Formula  Symmetry  Case  Theory  Remark  Result
Co1 Ge1 Na1 O4  P6_222  -  PBE+U  -  maximum site-projected spin moment 3.060 μB
Au1 Na1 O8 Re2  I-4  at 6 GPa  PBEsol  -  CBM effective mass 0.74 m₀
Cd1 Mg3 O8 Zn4  Pm  -  PBE  -  V/N 13 Å³/atom
Al3 As5 Ga3 Sb1  P3m1  -2% biaxial strain in the (0001) plane  PET-OMat-S (machine-learned potential)  -  V/N 24 Å³/atom
Be2 Cl1 La1 N2  P-6m2  -  PBE  -  CBM effective mass 0.73 m₀
Ta3 Zr2  R-3m  -  EAM (force field)  -  elastic stiffness constant C44 49.11 GPa
Ni4SiGe3  Pm  -1% uniaxial strain along [010]  PBE  doubtful  energy relative to the unstrained structure 0.259 meV per atom
Ba1 Ca1 O4 Ru1  I4mm  -  MACE-MPA-0 (machine-learned potential)  -  V/N 14 Å³/atom
Fe1 Li2 Mn1 O4  P2  -  PBEsol  -  maximum site-projected spin moment 3.578 μB
Rb4 S4 Sn1  P-43m  -  r2SCAN  doubtful: it includes the strain energy of another functional's geometry  formation energy per atom -1.2 eV/atom
Mo1 S1 Te1  -  atomically thin sheet  HSE06@PBE  doubtful  electron affinity (EA) 4.5 eV
Co1 Nb1  Pm-3m  +1% uniaxial strain along [111], other dimensions held  PBEsol  -  magnetization M 0.0 Bohr magnetons per atom
La1 Mg4 Na1 P4  P2/m  -  BLYP+D3  -  formation energy per atom -1.1 eV/atom
Al1 In2 N3  Cmc2_1  +1.5% biaxial strain in the (100) plane  PBEsol  -  CBM effective mass 0.09 m₀
Pd1 Re1 Te4  P-3m1  -  r2SCAN  doubtful: it includes the strain energy of another functional's geometry  formation energy per atom 0.0 eV/atom
Co1 Ni1 Se2  P-3m1  -  WC  -  DOS within ~0.2 eV of EF 0.847 states/eV per atom; mean Fermi velocity ⟨vF⟩ 3.294 10⁵ m/s